Simulation summary

Crystal	Symmetry	System	Method	Remark	E_f [eV]
La2Zn7Ga	No. 115	neutral Zn monovacancy (site 2 of 5), 30-atom supercell, referenced to the pure elements	r2SCAN+SOC	-	1.17
ordered BaS0.25Se0.75	No. 166	neutral Se on the S site, 32-atom supercell, referenced to the pure elements	AM05	doubtful: it includes the strain energy of another functional's geometry	-0.02
ZrTaIr2	P4/mmm	neutral Ir vacancy, 32-atom cell, from the pure elements	DFT-PBEsol	-	2.89
MgCoF5	C2/c	neutral Mg vacancy, 28-atom cell, from the pure elements	DFT-PBEsol	not the ground state; doubtful	8.61
La3YSb4	Cmmm	neutral La vacancy (site 1 of 2), 32-atom cell, from the pure elements	MACE-MPA-0 (machine-learned potential)	-	4.86
Pd2Te3	No. 148	neutral interstitial N, Pd-rich limit, 40-atom supercell	hybrid DFT (HSE06)	doubtful: it includes the strain energy of another functional's geometry	2.85
Ta3Ni	Pm-3n	neutral Ta vacancy, 32-atom cell, Ni-rich	DFT (r2SCAN)	-	2.45
CoNi2Cu3Al6	No. 65	neutral Al monovacancy (14-fold site), 24-atom supercell, referenced to the pure elements	PET-OMat-S (machine-learned potential)	-	1.88
La6CuSe5	No. 12	neutral Se monovacancy (site 3 of 3), 36-atom supercell, referenced to the pure elements	hybrid DFT (HSE06)	doubtful: it includes the strain energy of another functional's geometry	4.94
FeB-type hafnium monosilicide	No. 62	neutral Si interstitial, Si-rich limit, 32-atom supercell	DFT-PBEsol	-	4.34
La8Rh3Co	No. 166	neutral Co on the Rh site, 24-atom supercell, referenced to the pure elements	DFT (r2SCAN)	-	1.89
Ba4AgGe	C2/c	neutral Ba vacancy (site 1 of 2), 24-atom cell, from the pure elements	DFT-PBEsol	-	0.61
TiAl7	No. 10	neutral interstitial N, Ti-rich limit, 32-atom supercell	DFT (r2SCAN)	-	-0.89
Y3O	No. 182	neutral interstitial N, Y-rich limit, 24-atom supercell	hybrid DFT (HSE06)	doubtful: it includes the strain energy of another functional's geometry	-3.21
Zr2PtNiGe4	No. 6	neutral Pt on the Ni site, 32-atom supercell, referenced to the pure elements	DFT-PBEsol	-	-0.46
Ca3MgIn12	No. 123	neutral interstitial He, 32-atom supercell, referenced to the pure elements	PET-MAD-S 1.6 (machine-learned potential)	-	1.93
Hf2MoN3	P-6m2	neutral N interstitial, 48-atom cell, from the pure elements	r2SCAN+D3(BJ)	doubtful: it includes the strain energy of another functional's geometry	1.74
Nb5WCN5	No. 8	neutral N monovacancy (site 5 of 5), 36-atom supercell, referenced to the pure elements	PET-OMat-S (machine-learned potential)	-	1.71
Cr3HfTi2N6	No. 156	neutral N monovacancy (site 5 of 6), 48-atom supercell, referenced to the pure elements	hybrid DFT (HSE06)	doubtful: it includes the strain energy of another functional's geometry	2.94
TaWS3Se	-	neutral W monovacancy in a sheet, 36-atom supercell, referenced to the pure elements	MACE-MPA-0 (machine-learned potential)	-	3.73
In3Al5P6Sb2	No. 8	neutral In monovacancy (site 1 of 3), 48-atom supercell, referenced to the pure elements	MS1	doubtful: it includes the strain energy of another functional's geometry	3.16
Ca2La2Ru	No. 123	neutral interstitial C, 30-atom supercell, referenced to the pure elements	PET-MAD-S 1.6 (machine-learned potential)	-	0.18
La8SbP3Te4	R-3m	neutral P vacancy, 32-atom cell, from the pure elements	PET-MAD-S 1.6 (machine-learned potential)	-	4.66
Mg12InSn3	No. 123	neutral Sn on the Mg site (site 3 of 5), 32-atom supercell, referenced to the pure elements	DFT (r2SCAN)	-	0.40
Ca4Cu	No. 2	neutral Ca monovacancy (10-fold site), Cu-rich limit, 30-atom supercell	hybrid DFT (HSE06)	doubtful: it includes the strain energy of another functional's geometry	0.62
Na3GaI4	No. 139	neutral Na on the Ga site, 32-atom supercell, referenced to the pure elements	hybrid DFT (HSE06)	doubtful: it includes the strain energy of another functional's geometry	-2.10
Sn4GeSi9	No. 8	neutral Si monovacancy (site 8 of 9), 42-atom supercell, referenced to the pure elements	PET-OMAD-S (machine-learned potential)	doubtful: a label or description may not fit the structure that was computed	1.20
Na3AlAs2	Ibam	neutral Al vacancy, 48-atom cell, from the pure elements	r2SCAN+D3(BJ)-ATM	-	3.83
InB4Sb5	No. 8	neutral In on the Sb site (next to 3 B), 30-atom supercell, referenced to the pure elements	hybrid DFT (HSE06)	doubtful: it includes the strain energy of another functional's geometry	0.91
La5YAs6	C2/m	neutral As vacancy (site 2 of 2), 36-atom cell, from the pure elements	DFT (r2SCAN)	-	3.73
HfW3N2	No. 99	neutral N monovacancy (next to 4 Hf and 2 W), 24-atom supercell, referenced to the pure elements	MACE-MPA-0 (machine-learned potential)	-	2.45
Ti3Co4Cu	No. 166	neutral Cu on the Ti site (8-fold site), 32-atom supercell, referenced to the pure elements	PET-OMat-S (machine-learned potential)	-	1.16